LiFeGe2O6 (C2/c)
functional: r2SCAN + spin-orbit coupling
magnetic anisotropy constant: 0.047 MJ/m³
magnetic anisotropy energy: 0.032 meV per magnetic atom

Ni2Pd5Pt2 (C2/m)
functional: r2SCAN + spin-orbit coupling
magnetic anisotropy constant: 1.42 MJ/m³
magnetic anisotropy energy: 0.57 meV per magnetic atom
magnetic anisotropy field: 9.0 T
magnetic hardness parameter: 3.38
bound on the energy product: 31 kJ/m³

MnPd9Sb2 (P4/mmm)
functional: r2SCAN + spin-orbit coupling
magnetic anisotropy constant: -0.015 MJ/m³
magnetic anisotropy energy: -0.017 meV per magnetic atom

Fe2AlSi (P4/mmm)
functional: r2SCAN + spin-orbit coupling
magnetic anisotropy constant: -0.023 MJ/m³
magnetic anisotropy energy: -0.0030 meV per magnetic atom